First-principles data

Compound  Case  Theory  Remark  Quadrupole coupling C_Q of ¹⁷O [MHz]
non-crystalline InGaZnO₄  O atom (bonded to 2 In and 1 Ga; 2.49 Å from the defect) at interstitial H (charge -1; as H on metal; nearest metals Zn at 1.7 Å, Zn at 1.7 Å, Ga at 2.2 Å, In at 2.8 Å and In at 3.0 Å)  HSE06 on r2SCAN geometries  such values missed their lab check; a learned potential made the glass; usually not the lowest form at this charge  5.07